Crystal & Space group & System & Method & Remark & Energy of formation [eV] \\
\hline
tetragonal Ca$_{2}$ScPt$_{7}$P$_{3}$ & I$\bar{4}$m2, tetragonal & neutral vacancy on the Pt sublattice (V$_{\mathrm{Pt}}$) (site 1 of 4), 26-atom supercell, referenced to the pure elements & r²SCAN & - & 2.26 \\
trigonal Hf$_{4}$TiS$_{10}$ & P$\bar{3}$m1, trigonal & neutral vacancy on the Hf sublattice (V$_{\mathrm{Hf}}$) (site 1 of 2), 45-atom supercell, referenced to the pure elements & HSE06+D3(BJ) & doubtful: it includes the strain energy of another functional's geometry & 8.02 \\
α-cesium tetraiodocadmate & - & neutral vacancy on the I sublattice (V$_{\mathrm{I}}$) (4-fold site), 28-atom supercell, referenced to the pure elements & MACE-MPA-0 (machine-learned potential) & - & 2.12 \\
PdNi3Se6 & R3 & neutral Se vacancy (site 2 of 2), 30-atom cell, from the pure elements & MACE-MPA-0 (machine-learned potential) & - & 0.93 \\
trigonal RbFeGaF$_{6}$ & P312, trigonal & neutral vacancy on the F sublattice (V$_{\mathrm{F}}$), 27-atom supercell, referenced to the pure elements & BLYP & doubtful: it includes the strain energy of another functional's geometry & 3.86 \\
LaTl2P2S7 & C2/m & neutral P vacancy (next to 4 S), 24-atom cell, from the pure elements & r²SCAN & - & 3.62 \\
Sr3RhN3 & P63/m & neutral Rh vacancy, 28-atom cell, from the pure elements & TM & doubtful: it includes the strain energy of another functional's geometry & 3.57 \\
monoclinic BaNb$_{2}$O$_{6}$ (barium metaniobate) & C2/m, monoclinic & neutral vacancy on the Nb sublattice (V$_{\mathrm{Nb}}$), 27-atom supercell, referenced to the pure elements & r²SCAN & - & 13.71 \\
monoclinic Cu$_{6}$Zn$_{6}$In & C2/m, monoclinic & neutral vacancy on the Zn sublattice (V$_{\mathrm{Zn}}$) (site 1 of 3), 26-atom supercell, referenced to the pure elements & r²SCAN & doubtful & 0.68 \\
orthorhombic MgCd$_{2}$Zn$_{3}$Te$_{6}$ & Pmm2, orthorhombic & neutral vacancy on the Te sublattice (V$_{\mathrm{Te}}$) (site 6 of 6), 24-atom supercell, referenced to the pure elements & r²SCAN+D3(BJ)-ATM & - & 2.89 \\
orthorhombic BaSr$_{3}$S$_{4}$ & Cmmm, orthorhombic & neutral vacancy on the S sublattice (V$_{\mathrm{S}}$) (next to 2 Ba and 4 Sr), 48-atom supercell, referenced to the pure elements & MACE-MPA-0 (machine-learned potential) & - & 4.39 \\
Ni9Sn2Sb & I4/mmm & neutral Ni vacancy (site 2 of 4), 48-atom cell, from the pure elements & GGA-PBEsol & - & 0.70 \\
tetragonal TiTa$_{5}$Nb$_{2}$ & I4/mmm, tetragonal & neutral Nb-on-Ta antisite defect (Nb$_{\mathrm{Ta}}$) (next to 8 Ta), 32-atom supercell, referenced to the pure elements & PET-OMat-S (machine-learned potential) & - & -0.01 \\
InGa3S4 & R3m & neutral In vacancy, 32-atom cell, from the pure elements & rVV10 & - & 2.93 \\
tetragonal PtCu$_{8}$ & I4/mmm, tetragonal & neutral vacancy on the Cu sublattice (V$_{\mathrm{Cu}}$) (next to 11 Cu and 1 Pt), 27-atom cell, Cu-rich growth conditions & PET-OMat-S (machine-learned potential) & - & 1.16 \\
hexagonal AuCu$_{6}$In & P$\bar{6}$m2, hexagonal & neutral vacancy on the Cu sublattice (V$_{\mathrm{Cu}}$) (site 1 of 2), 24-atom supercell, referenced to the pure elements & PET-MAD-S 1.6 (machine-learned potential) & - & 0.65 \\
Ti4CrCN4 & C2/m & neutral N vacancy (next to 1 Cr and 5 Ti), 30-atom cell, from the pure elements & PET-OMat-S (machine-learned potential) & not the ground state & 2.26 \\
trigonal Hf$_{6}$GeAs$_{2}$ & P31m, trigonal & neutral O at an interstitial site (O$_{\mathrm{i}}$), 27-atom supercell, referenced to the pure elements & HSE06 & doubtful: it includes the strain energy of another functional's geometry & -3.51 \\
TiSn3S6Te2 & P3m1 & neutral S vacancy (site 5 of 6), 36-atom cell, from the pure elements & r²SCAN & doubtful: it includes the strain energy of another functional's geometry & 1.66 \\
tetragonal Mg$_{7}$InSn$_{2}$ & I4/mmm, tetragonal & neutral vacancy on the Sn sublattice (V$_{\mathrm{Sn}}$), 30-atom supercell, referenced to the pure elements & GGA-PBEsol & - & 1.79 \\
monoclinic Ga$_{8}$Te$_{3}$Se$_{5}$ & Cm, monoclinic & neutral vacancy on the Se sublattice (V$_{\mathrm{Se}}$) (site 3 of 5), 32-atom supercell, referenced to the pure elements & HSE06+D3(BJ) & doubtful: it includes the strain energy of another functional's geometry & 3.61 \\
orthorhombic WMo$_{3}$Se$_{4}$Te$_{4}$ & Pmm2, orthorhombic & neutral vacancy on the Se sublattice (V$_{\mathrm{Se}}$) (next to 3 Mo), 24-atom supercell, referenced to the pure elements & rev-vdW-DF2 & doubtful: it includes the strain energy of another functional's geometry & 2.99 \\
Pb3CdSn2Te6 & Pm & neutral O interstitial, 24-atom cell, from the pure elements & HSE06 & doubtful: it includes the strain energy of another functional's geometry & 0.36 \\
monoclinic Hf$_{4}$Zr$_{2}$CN$_{5}$ & C2/m, monoclinic & neutral C-on-N antisite defect (C$_{\mathrm{N}}$) (site 3 of 3), 36-atom supercell, referenced to the pure elements & r²SCAN & - & 1.25 \\
rhombohedral Ba$_{2}$Pt$_{6}$GaAs & R$\bar{3}$m, rhombohedral & neutral vacancy on the Pt sublattice (V$_{\mathrm{Pt}}$), 30-atom supercell, referenced to the pure elements & r²SCAN & - & 0.72 \\
monoclinic Cs$_{2}$BaI$_{4}$ & C2/m, monoclinic & neutral vacancy on the Ba sublattice (V$_{\mathrm{Ba}}$), 28-atom supercell, referenced to the pure elements & GGA-PBEsol & - & 6.39 \\
monoclinic Mg$_{7}$In & C2/m, monoclinic & neutral In-on-Mg antisite defect (In$_{\mathrm{Mg}}$) (next to 12 Mg), 32-atom cell, In-rich growth conditions & r²SCAN & - & -0.45 \\
monoclinic CdZn$_{7}$SeTe$_{7}$ & Pm, monoclinic & neutral vacancy on the Te sublattice (V$_{\mathrm{Te}}$) (site 3 of 7), 32-atom supercell, referenced to the pure elements & PET-OMAD-S (machine-learned potential) & - & 3.06 \\
orthorhombic SnSi$_{3}$C$_{2}$Ge$_{2}$ & Fmm2, orthorhombic & neutral Ge-on-Sn antisite defect (Ge$_{\mathrm{Sn}}$), 32-atom supercell, referenced to the pure elements & PET-MAD-S 1.6 (machine-learned potential) & doubtful: it relaxed to a cell whose proportions differ from the given one's by over 8% & -0.20 \\
Sr2HfSnO6 & P21/c & neutral O vacancy (site 2 of 3), 40-atom cell, from the pure elements & HSE06 & doubtful: it includes the strain energy of another functional's geometry & 4.94 \\
hexagonal Hf$_{4}$AuZnC$_{2}$ & P$\bar{6}$m2, hexagonal & neutral vacancy on the Hf sublattice (V$_{\mathrm{Hf}}$) (site 1 of 2), 32-atom supercell, referenced to the pure elements & r²SCAN & - & 4.82 \\
monoclinic Y$_{2}$ScGaN$_{4}$ & C2/m, monoclinic & neutral Sc-on-Ga antisite defect (Sc$_{\mathrm{Ga}}$), 32-atom supercell, referenced to the pure elements & r²SCAN & - & -4.32 \\